DFT results

PBEsol on rescaled r2SCAN geometries run on cubic molybdenum (Mo) in Im-3m, Al_Mo + H_i defect complex, 108-site supercell, pair separation 4.76 Å, 1 common host neighbor, H coordinated by 4 Mo (remark: not checked against measurements) finished: binding energy (positive for attraction) = 0.036 eV
RPBE on rescaled r2SCAN geometries run on cubic copper (Cu) in Fm-3m, substitutional Mn-Cl pair (both on Cu sites), 108-site supercell, pair separation 4.44 Å, lattice-site separation 4.37 Å, 2 common host neighbors (remark: the same calculation in r2SCAN missed its lab check on indium's pairs in Cu and Ag) finished: binding energy (positive for attraction) = 0.029 eV
PBEsol on rescaled r2SCAN geometries run on hexagonal ruthenium (Ru) in P6_3/mmc, F-H complex (off-center substitutional F at the Ru site, interstitial H), pair at 3.55 Å in a cell of 96 lattice sites, no bridging host atoms, 3 Ru in the first shell of F, 6 in that of H (remark: not checked against measurements; may include binding to the vacancy beside F; the interaction reaches far, so further shells and periodic images may matter) finished: binding energy (positive for attraction) = 0.065 eV
r2SCAN run on NiSi in Pnma, C-O pair (C off-centre on a vacant Ni site and O off-centre on a vacant Ni site), MnP type structure, 96-site supercell, 2.59 Å apart, on lattice sites 3.85 Å apart, sharing 2 host neighbours, C beside 4 Si and 1 Ni, O beside 3 Si (remark: not checked against measurements; may include binding to the vacancies beside the guests; the interaction reaches far, so further shells and periodic images may matter) finished: binding energy (positive for attraction) = 0.207 eV